Q: What does rev-vdW-DF2 give for AlF* on Al-terminated Ni2Al3(10-11) (remark: this method missed its lab check on binding energies)?
A: The harmonic ΔG_ads at 200 °C, 10 Pa is -0.86 eV, the harmonic ΔG_ads at 300 °C, 10 Pa is -0.62 eV and the harmonic ΔG_ads at 400 °C, 10 Pa is -0.40 eV.

Q: What does r2SCAN on HSE06 geometries give for a hafnium–magnesium defect pair (HfAl–MgAl) in wurtzite aluminium nitride in P6_3mc, #186 (charge -1, spin 1/2, about Cs symmetry, nucleus: N with 4 Al at 1.87 to 1.90 Å, 3.55 Å from the atom with the most spin)?
A: The spin density integrated over the atom's Voronoi cell is 0.049 electrons.

Q: What does HSE06 give for N_O near the SiO2/GaN polar-face interfaces (a-SiO2/GaN(0001) Ga-face, interface 1, 1.3 Å into the a-SiO2, site bonded to 1 Ga and 1 Si) (remark: one site in one model; a metastable level; includes a wider rearrangement of the stack; not converged with the cell's size; this method missed its lab check)?
A: The (+3/+2) charge transition level above the VBM of GaN is 1.56 eV, the E_C − E_t (+3/+2, GaN) is 1.65 eV, the Fermi level above the amorphous SiO2 VBM at which charge states +3 and +2 have equal formation energy is 2.60 eV and the E_c − E(+3/+2), amorphous SiO2 is 4.87 eV.

Q: What does r2SCAN ΔSCF on r2SCAN+rVV10 geometries give for a surface Ge atom (bonded to H and 2 Ge, and to F of the adsorbate; level with the adsorbate-free surface's top heavy atom; one of 2 alike) beside reacted ClF3 (split into ClF (on H) and 2 × F (on Ge)) on 2×1-reconstructed Ge(100) slab with both atoms of every dimer singly H-terminated (adsorbate coverage of 0.78 per nm²) (remark: a 3p hole stands in for the 3d one; other products may be lower)?
A: The Ge 3d5/2 binding energy (referenced to the vacuum level of the adsorbate-free surface, calibrated to one measured line) is 34.70 eV, the Ge 3d5/2 chemical shift referenced to the substrate's own Ge 3d5/2 line is 1.05 eV, the initial-state contribution to the substrate-referenced germanium 3d5/2 binding-energy shift is 0.51 eV and the relaxation contribution to the Ge 3d5/2 chemical shift with respect to the substrate peak is 0.54 eV.

Task: estimate the transition-state theory with Eckart tunneling on ωB97M-V//ωB97X-D3(BJ) result for the gas-phase ligand exchange SiH(N(CH3)2)3 + GeH4 → SiH2(N(CH3)2)2 + GeH3N(CH3)2 (remark: not checked against measurements).
Answer: high-pressure-limit log₁₀(reaction efficiency per collision) at 100 °C -24.6, high-pressure-limit log₁₀(reaction efficiency per collision) at 200 °C -20.5, high-pressure-limit log₁₀(reaction efficiency per collision) at 300 °C -17.8 and high-pressure-limit log₁₀(reaction efficiency per collision) at 400 °C -15.9

Q: What does PBE0-D3(BJ)/SMD//B3LYP-D4 give for the aqueous-phase reaction of H2O with Si(SiH3)(OH)2-SiH3 (Si cluster model) that breaks the Si-Si bond (alt. to lowest path found, associative mechanism, pure H₂O, 4 additional explicit H₂O) (remark: this method missed its lab check)?
A: The ΔG‡ at 25 °C (maximum rise in G from the reactants or any prior minimum) is 85.8 kJ/mol.

Task: estimate the harmonic transition-state theory on optB88-vdW//rev-vdW-DF2 result for the fragmentation of adsorbed Ni(C2H4)Cl into NiCl and C2H4 adspecies on Al-terminated NiAl(100) (remark: the same calculation in rev-vdW-DF2 missed its lab check on barriers).
Answer: log10 of the forward rate constant in s⁻¹ at 200 °C 7.3, log10 of the forward rate constant in s⁻¹ at 300 °C 8.4, log10 of the forward rate constant in s⁻¹ at 400 °C 9.1 and log10(k_rev/s⁻¹) at 300 °C, per site at unit coverages 5.6

Task: estimate the DD-r2SCAN result for Y on Hf's site next to interstitial Cu in monoclinic HfO2 in P21/c (in its lowest form at each charge) (remark: the supercell may bias an open shell's anisotropy; not checked against measurements).
Answer: lowest diagonal component of the elastic dipole tensor in its principal axes, for charge state +1 and a Fermi level at the valence band edge (positive if it swells the crystal) 10.0 eV, intermediate principal value of the elastic dipole tensor (positive = expansive) for charge state +1, Fermi level at the VBM 16.5 eV and highest elastic dipole principal value for the defect with charge +1, Fermi level at the top of the valence band (expansion positive) 24.5 eV

Q: What does HSE06 give for Hf on Ga's site near the interface of amorphous HfO2 on amorphous InGa3Zn2O8 (1.3 Å into the amorphous InGa3Zn2O8 from interface 1, at a site bonded to 5 O) (remark: one site in one model; shallow levels aren't counted; includes a wider rearrangement of the stack)?
A: The lowest-formation-energy charge state across the whole amorphous InGa3Zn2O8 band gap is 1 e.

Task: estimate the PBEsol on rescaled r2SCAN geometries result for migration of the nitrogen interstitial in niobium trialuminide (NbAl3) in I4/mmm, #139 (remark: not checked against measurements).
Answer: migration energy E_m within the (001) plane excluding ZPE 1.31 eV and ZPE-corrected (001) in-plane migration barrier (ZPE from r2SCAN) 1.30 eV

Task: estimate the ωB97M-V//ωB97X-D3(BJ) result for gaseous VCl3(OtBu)⁺ (cation of: (tert-butoxo)trichlorovanadium).
Answer: lowest-energy spin multiplicity 1

Task: estimate the PBEsol on HSE06 geometries result for Fe on In's site with added H (charge +1; spin moment 5 μB; 3.8 Å into the bixbyite In2O3 from the interface; nearest its centre are Fe at 1.1 Å, H at 1.1 Å and O at 1.3 Å) in a stack of non-crystalline Al2O3 on (001)-oriented In2O3 in the bixbyite structure (remark: atoms' shifts narrowly missed their lab check; one small model of the interface).
Answer: defect-induced In 3d BE shift in the initial-state approximation (one atom, 3.2 Å from the defect center) 0.28 eV, defect-induced In 3d XPS binding energy shift in the initial-state approximation for the one atom of the lower-valued of 2 types located 3.3 Å from the center of the defect 0.32 eV, defect-induced ΔE_B(In 3d) (initial state, averaged over 2 atoms 3.3 Å from the defect center, higher of 2 distinct values there) 0.41 eV, defect-induced O 1s BE shift in the initial-state approximation (one atom, 3.4 Å from the defect center) 0.29 eV, defect-induced O 1s BE shift in the initial-state approximation (one atom, 3.5 Å from the defect center) 0.34 eV and defect-induced In 3d BE shift in the initial-state approximation (one atom, 3.9 Å from the defect center) 0.33 eV